Computed values

According to HSE, Ti2Mo8AlNi (space group P-1, No. 2) (at a pressure of 6 GPa) has a calculated band gap of 0.00 eV.

At the TASK level, Ag2Zn2AlGaTe6 (space group P1, No. 1) shows a calculated band gap of 1.17 eV.

At the HSE level, Rb2HfCl4Br2 (space group C2/m, No. 12) shows a calculated band gap of 4.98 eV.

According to HSE06+D3(BJ), AsFI2 (space group Cm) has a calculated band gap of 3.11 eV.

According to HISS, C9H11ClN2O (space group P-1, No. 2) has a calculated band gap of 4.12 eV.

According to HSE12s, Ca3CuN2O (space group P4/mmm, No. 123) (uniaxial ε_[001] = +3%, ε⊥ = 0) has a calculated band gap of 0.00 eV.

At the HSE level, Cs2Rh2NiS4 (space group Fmmm, No. 69) shows a calculated band gap of 1.30 eV.

At the GGA-PBEsol level, V6AlGa (space group P-4m2, No. 115) (-1% equibiaxial strain in (001)) shows a calculated band gap of 0.00 eV.

At the r²SCAN+rVV10 level, Zr4S6SeTe (space group P3m1, No. 156) shows a calculated band gap of 0.00 eV.

According to GGA-PBEsol, Sn2STe (space group P4/mmm, No. 123) (at the lattice parameters of Pb2STe) has a calculated band gap of 0.00 eV.

According to r²SCAN, La2LuScO6 (space group P-6m2, No. 187) has a calculated band gap of 2.09 eV.

At the HSE level, Ba2SrZr2TiO9 (space group P-3m1, No. 164) shows a calculated band gap of 4.13 eV.